Calculated properties

[r²SCAN+rVV10] triclinic C24H30Cl2N2O6 in P-1: Cl quadrupolar coupling constant CQ (absolute value) = 68.6 MHz, highest-frequency Cl NQR line = 34.4 MHz
[HSE] cubic ReTcO6 in Fm-3m: calculated bandgap energy = 0.0 eV
[r²SCAN+rVV10] Cs5As2Cl2 in Cmce: minimum As–As interatomic distance = 2.40 Å, shortest Cs–Cl distance = 3.44 Å
[r²SCAN+rVV10 shifted to the HSE06 gap] Ta3SI7 in P3m1: calculated optical absorption onset relative to Eg = 0.09 eV, direct optical absorption onset E_onset at 10 μm⁻¹ = 1.68 eV, direct optical absorption coefficient α at λ = 589 nm = 7.7 per μm, η_max of an ideal 0.5 μm thick solar cell (direct transitions only) = 31.0 %
[r²SCAN+rVV10] rhombohedral BaLaIr in R-3m: ωp = 2.60 eV, Fermi velocity vF (rms) = 4.48 ×10⁵ m/s, product of resistivity and mean free path = 33.8 ×10⁻¹⁶ Ω m², smallest principal plasma frequency = 2.27 eV, plasma frequency along the direction where it is highest = 2.75 eV, ρλ product along the best axis = 30.3 ×10⁻¹⁶ Ω m²
[r²SCAN+U] monoclinic Li4MnPtO6 in C2: energy above the convex hull = 5 meV/atom, theoretical density = 5.93 g/cc, formation energy with SOC = -1.885 eV per atom
[r²SCAN] Sc4PS4 in I4/m: shear modulus G = 55.1 GPa, Young's modulus of elasticity = 134 GPa, Poisson ratio = 0.22, theoretical density = 3.15 g/cc, bulk modulus of elasticity = 79.4 GPa, universal anisotropy index A^U = 0.36
[r²SCAN] orthorhombic Y5ZrRh6 in Immm: absorptive part of the interband relative permittivity at 0.5 eV = 70, absorptive part of the interband relative permittivity at 0.75 eV = 42, absorptive part of the interband relative permittivity at 1 eV = 31, absorptive part of the interband relative permittivity at 1.25 eV = 22, absorptive part of the interband relative permittivity at 1.5 eV = 16, absorptive part of the interband relative permittivity at 2 eV = 9.8
[r²SCAN] CsPaOsO6 in Imma: mean net atomic charge of Cs from Bader analysis = 0.91 e, mean net atomic charge of Pa from Bader analysis = 2.99 e, mean net atomic charge of Os from Bader analysis = 2.65 e, mean net atomic charge of O from Bader analysis = -1.09 e
[r²SCAN] orthorhombic Y2HfCu4Ge4 in Immm: Y-4d N(EF) per eV per Y atom = 0.35, Hf-5d N(EF) per eV per Hf atom = 0.71, Cu-3d N(EF) per eV per Cu atom = 0.078, Ge-4s N(EF) per eV per Ge atom = 0.016, Ge-4p N(EF) per eV per Ge atom = 0.19
[r²SCAN] Ca2PtO4 in Cmmm: calculated spin-orbit-corrected direct band-gap energy = 2.02 eV
[r²SCAN+rVV10] C5H5BF4KNO in Pbcm: mean net atomic charge of F from Bader analysis = -0.82 e
[r²SCAN] orthorhombic Ni5PdPt6 in Immm: average QTAIM atomic volume of Ni = 9.9 Å³, average QTAIM atomic volume of Pd = 13.8 Å³, average QTAIM atomic volume of Pt = 16.4 Å³
[r²SCAN + SOC] cubic MoFe4Ir in F-43m: Mo orbital magnetic moment (spin quantization axis along a) = -0.030 Bohr magnetons, Fe orbital magnetic moment (spin quantization axis along a) = 0.088 Bohr magnetons, Ir orbital magnetic moment (spin quantization axis along a) = 0.073 Bohr magnetons
[r²SCAN] alpha-terbium(III) sulfide: number of electrons in occupied 5d states per Tb atom = 1.8, number of electrons in occupied 3p states per S atom = 4.7, sulfur 3p band centre (filled states only, valence band top at zero) = -2.26 eV
[r²SCAN shifted to the HSE06 gap] monoclinic CdZn2O3 in Cc: refractive index at 589 nm at 28° to the c axis = 2.29, refractive index at 589 nm in a direction 47° from the a axis = 2.29, nb(589 nm) = 2.30
[r²SCAN+rVV10] orthorhombic Ba3Sb2F in Cmcm: ε1 at 633 nm = 8.1, imaginary relative permittivity (2nk) at 633 nm = 2.9
[r²SCAN+rVV10] C22H28Br2N4O2PdS2 in P-1: mean net atomic charge of Br from Bader analysis = -0.47 e
[r²SCAN + SOC] KAl(BH4)4 in Fddd: hole-band spin splitting = 0.00 meV, k-linear spin-splitting coefficient of the valence band = 0.00 eV Å, conduction-band spin splitting Δc = 0.00 meV, spin-splitting coefficient αCB = 0.00 eV Å
[r²SCAN] monoclinic Ca8MgCu2 in C2/m: maximum ρλ over the transport axes = 30.1 ×10⁻¹⁶ Ω m²
[r²SCAN] tetragonal Nb5Mo4Ru in P4/mmm: number of electrons in occupied 4d states per Nb atom = 4.1, normalized first moment of the occupied Nb 4d projected density of states about EF = -2.37 eV, number of electrons in occupied 4d states per Mo atom = 5.2, normalized first moment of the occupied Mo 4d projected density of states about EF = -2.11 eV, number of electrons in occupied 4d states per Ru atom = 7.3, normalized first moment of the occupied Ru 4d projected density of states about EF = -3.07 eV
[r²SCAN] monoclinic K2FeNp3O12 in C2/m: mean atomic volume = 17 Å³/atom
[r²SCAN] orthorhombic MgRh2Bi2 in Pmmn: maximum ρλ over the transport axes = 30.3 ×10⁻¹⁶ Ω m², charge-current spin polarization Pj = 15 %
[r²SCAN+rVV10] monoclinic Ba7As4O in C2/m: dE_g/dP = -46.8 meV/GPa, calculated volumetric deformation potential of the energy gap = 1.35 eV, calculated derivative of the smallest direct gap with respect to ln V = 1.49 eV, bulk modulus of elasticity = 28.7 GPa